Simulation summary

CHGNet 0.3.0 (machine-learned potential) predicts that tetragonal Li2MgGeTe4 (space group No. 82) ((001) in-plane biaxial strain of -1%) has a strain-induced change in total energy of 0.223 meV atom⁻¹ and an average in-plane stress (tensile positive) of -0.108 GPa.